{"formula": "RuRh4Al5", "sg": "P4/mmm", "case": "(101) surface, 11.7 Å film", "xc": "r²SCAN", "surface energy γ [J/m²]": 2.88}
{"formula": "Au5CuSn6", "sg": "No. 162", "case": "(11-20) face, 3.7 Å thick", "xc": "r²SCAN", "surface energy γ [J/m²]": 0.53}
{"formula": "MgPtAs", "sg": "No. 216", "case": "(110) face, 6.4 Å thick", "xc": "r²SCAN", "average nearest-neighbor distance [Å]": 2.535, "slab thickness between the outermost nuclei [Å]": 4.316, "separation of the closest pair of atoms [Å]": 2.485}
{"formula": "MgZn3S4", "sg": "No. 8", "case": "substitutional Hg impurity at the Zn site (site 1 of 3), 1/12 substitution", "xc": "r²SCAN", "unit cell dimension a [Å]": 14.34, "length of lattice vector b [Å]": 3.880, "c lattice constant [Å]": 6.728, "mean dopant-site bond length (CN = 4) [Å]": 2.527, "lattice volume change on a per-atom basis [%]": 1.796}
{"formula": "Cu2ZnSiS3Te", "sg": "No. 8", "xc": "TM", "electron effective mass m* [m0]": 0.21}
{"formula": "AgZn4", "sg": "C2/m", "case": "(001) surface, 16.5 Å film", "xc": "HSE12s", "calculated VBM–CBM gap [eV]": 0.00}
{"formula": "BiGaO2S", "sg": "P4mm", "case": "As substituting for S, 1 in 6", "xc": "r²SCAN", "energy of substitution [eV]": 2.62}
{"formula": "Zr3S2Te4", "sg": "No. 156", "case": "substitutional Hf impurity at the Zr site (site 2 of 3), 1/12 substitution", "xc": "r²SCAN+D3(BJ)", "unit cell dimension a [Å]": 3.874, "c lattice constant [Å]": 19.47, "mean dopant-site bond length (CN = 6) [Å]": 2.865, "lattice volume change on a per-atom basis [%]": 0.007}
{"formula": "CoNi3Ge4", "sg": "No. 6", "case": "neutral Ge monovacancy (site 3 of 4), 32-atom cell, μ_i = μ_i(pure element)", "xc": "PET-OMat-S (machine-learned potential)", "energy of formation [eV]": 2.31}
{"formula": "Ru2GeSi", "sg": "No. 225", "xc": "PET-OMat-S (machine-learned potential)", "lowest zone-centre optic mode frequency (negative when imaginary) [1/cm]": 183.0}
{"formula": "fluorite-type mercuric fluoride", "case": "(110) face, 21.5 Å thick", "xc": "HSE06", "calculated minimum direct band gap [eV]": 2.785}
{"formula": "HgZn2S3", "sg": "P21", "xc": "GGA-PBEsol", "remark": "doubtful: it relaxed to a cell whose proportions differ from the given one's by over 8%", "m_h* (harmonic average over directions) [m0]": 0.334, "shear modulus (VRH average) [GPa]": 26.12, "Young's modulus (Voigt–Reuss–Hill average) [GPa]": 69.79, "Poisson's ratio (Hill)": 0.336, "polycrystalline P-wave velocity [km/s]": 4.337}
{"formula": "manganese diboride", "sg": "No. 191", "case": "substitutional Al impurity at the B site, 1/16 substitution", "xc": "PBEsol+DMFT", "highest long-lived on-site d-electron moment in the paramagnetic (PM) phase [μB]": 1.593, "maximum instantaneous local moment of a d shell [μB]": 2.369}
{"formula": "Mg2In3MnS8", "sg": "No. 166", "case": "neutral S interstitial, 28-atom cell, μ_i = μ_i(pure element)", "xc": "HSE06", "remark": "doubtful: it includes the strain energy of another functional's geometry", "energy of formation [eV]": 1.06}
{"formula": "Zr2Ta3Ge4", "sg": "No. 14", "case": "substitutional Sc impurity at the Ta site (14-fold site), 1/12 substitution", "xc": "GGA-PBEsol", "energy of substitution [eV]": -0.78}
{"formula": "ScMnCo2C", "sg": "P2/m", "case": "Ga substituting for Co, 1 in 12", "xc": "GGA-PBEsol", "density of electronic states g(E) within roughly 0.4 eV on either side of the Fermi level [states/eV per atom]": 0.773, "spin polarization near the Fermi level [%]": -36.14, "total spin moment per cell [μB]": 8.753, "maximum atom-resolved spin moment [μB]": 1.226}
{"formula": "Pb5S2Se3", "sg": "No. 12", "xc": "mBEEF", "calculated maximum bandgap in the neighbourhood of the Fermi energy [eV]": 0.770, "calculated electronic gap between occupied and empty levels [eV]": 0.770}
{"formula": "CoPd4Ni3", "sg": "No. 156", "case": "(11-20) face, 3.9 Å thick", "xc": "r²SCAN", "density of electronic states g(E) within roughly 0.2 eV on either side of the Fermi level [states/eV per atom]": 1.013, "spin polarization near the Fermi level [%]": -63.27, "maximum atom-resolved spin moment [μB]": 2.232}
{"formula": "CrFe2Al", "sg": "No. 123", "xc": "r²SCAN", "remark": "doubtful", "volume [A^3/atom]": 11.1}
{"formula": "BaInAlTe4", "sg": "No. 125", "xc": "HSE06", "calculated minimum direct band gap [eV]": 1.831}
{"formula": "HfPd4Te5Se5", "sg": "P3m1", "case": "neutral Se vacancy (site 1 of 5), 45-atom cell", "xc": "r²SCAN+rVV10", "density of electronic states g(E) within roughly 0.4 eV on either side of the Fermi level [states/eV per atom]": 0.414}
{"formula": "HfZrSn2S8", "sg": "No. 119", "xc": "rev-vdW-DF2", "calculated maximum bandgap in the neighbourhood of the Fermi energy [eV]": 0.991, "calculated electronic gap between occupied and empty levels [eV]": 0.991}
{"formula": "germanium dioxide", "sg": "No. 62", "case": "(100) face, 9.7 Å thick", "xc": "EV93", "IP [eV]": 6.41}
{"formula": "InGa2AlS6", "sg": "No. 15", "case": "(001) face, 9.3 Å thick", "xc": "GGA-PBEsol", "surface energy γ [J/m²]": 0.46}
{"formula": "FeW7B4", "sg": "No. 38", "case": "two widely spaced dopants", "xc": "SevenNet-0 (machine-learned potential)", "remark": "doubtful: the cell, or its vacuum, may be too small for this result", "pair binding energy (negative = bound) [eV]": 0.268}
{"formula": "La2NiAgZn", "sg": "No. 11", "case": "(001) face, 13.8 Å thick", "xc": "HSE06", "workfunction [eV]": 2.86}
{"formula": "TiNi2Ga", "sg": "No. 123", "case": "(110) face, 4.3 Å thick", "xc": "r²SCAN", "workfunction [eV]": 4.37}
{"formula": "In2Ga3AsSb4", "sg": "R3m", "case": "(11-20) surface, 6.6 Å film", "xc": "HSE06", "IP [eV]": 5.02}
{"formula": "Al3GaGe2O10", "sg": "No. 34", "xc": "r²SCAN", "electron effective mass m* [m0]": 0.39}
{"formula": "Pb4SnS5", "sg": "C2/m", "case": "(100) surface, 12.0 Å film", "xc": "r²SCAN", "E_vac − E_CBM [eV]": 3.60}
{"formula": "Rb3NiO2", "sg": "No. 136", "xc": "SevenNet-0 (machine-learned potential)", "volume [A^3/atom]": 25.2}
{"formula": "Ta5W4Pt", "sg": "No. 123", "xc": "EAM (force field)", "shear modulus (VRH average) [GPa]": 90.03, "Young's modulus (Voigt–Reuss–Hill average) [GPa]": 238.6, "elastic modulus C11 [GPa]": 318.4, "elastic modulus C12 [GPa]": 179.9, "elastic modulus C13 [GPa]": 184.1, "elastic modulus C33 [GPa]": 314.3}